- bare Mo(110) versus amorphous SiO2 with 4.1 OH per nm², initial uptake of tricarbonyl(cycloheptatriene)molybdenum after the inhibitor 3-hexyne (100 Pa; a layer with a one-molecule gap in each cell wherever it stays), precursor at 10 Pa: transition-state theory on rev-vdW-DF2//r²SCAN+rVV10 (no better than guessing on published processes) (remark: this method missed its lab check on sticking probabilities; first steps on ideal surfaces, not a film's selectivity; one patch of a glass that a learned potential made; the limits are for a further step that takes 1 s or no time; the slab has a lower form; this approach missed its lab check on selectivity; uptake on Mo(110) is rough; uptake on SiO2 may be too low) lower limit of log10 of the uptake rate on Mo(110) over that on SiO2 (150 °C) 5.8, lower limit of log10 of the uptake rate on Mo(110) over that on SiO2 (250 °C) 5.8, lower limit of log10 of the uptake rate on Mo(110) over that on SiO2 (350 °C) 5.5, upper limit of log10 of the uptake rate on Mo(110) over that on SiO2 (150 °C) 7.6, upper limit of log10 of the uptake rate on Mo(110) over that on SiO2 (250 °C) 9.6, upper limit of log10 of the uptake rate on Mo(110) over that on SiO2 (350 °C) 10.7